Compound	Space group	Case	Theory	50% quantile of the κ_L-weighted phonon frequency distribution for a 100 nm grain size [cm^-1]	90% quantile of the κ_L-weighted phonon frequency distribution for a 100 nm grain size [cm^-1]
Ge2P2S6	P21/c	at 300 K	r²SCAN	38	119